Computed values

skutterudite-type NiP$_{3}$ by DFT (r2SCAN) → density of states at the Fermi energy 0.48 per eV per atom